DFT (PBEsol) gives SrAlInSnO6 (R3) an effective mass of electrons of 0.25 m_e.
r2SCAN+D4 predicts that Cs4RbCuO2Se (P4/mmm) has an effective mass of electrons of 0.54 m_e.
r2SCAN meta-GGA gives YAl2CNO (R-3m) an effective mass of electrons of 0.38 m_e.
EV93 gives Ga5N2P2As (Imm2) an effective mass of electrons of 0.12 m_e.
r2SCAN+D3(BJ) gives Li2LaAlTe4 (P2/m) an effective mass of electrons of 0.58 m_e.
DFT (PBEsol) gives MgCdSi2As4 (I-4) an effective mass of electrons of 0.13 m_e.
DFT (PBEsol) gives FrLuTe2 (P63/mmc) an effective mass of electrons of 0.40 m_e.
HSE06 hybrid DFT gives ordered In0.8Al0.2As0.4Sb0.6 (Cm) an effective mass of electrons of 0.04 m_e.